orthorhombic TiNi2 [Cmcm], uniaxial strain ∥ [010]: -1% | GGA-PBEsol | energy relative to the unstrained cell 0.734 meV/atom | uniaxial stress, positive in tension -1.745 GPa